DFT results

Calculations on SnHf2S4Se2 [P3m1] (+0.75% biaxial strain in the (0001) plane) with r2SCANh yield a calculated minimum direct band gap of 2.236 eV and a median energy of optical excitations of 5.808 eV. Calculations on C10H6Cl2AgI4N2 [P-1] (on the lattice of C10H6Cl2CuI4N2) with HSE06+D3(BJ) (remark: doubtful: the cells may be in different spin or electronic states, so their differences needn't come from the stated change) yield a calculated energy gap of 0.00 eV.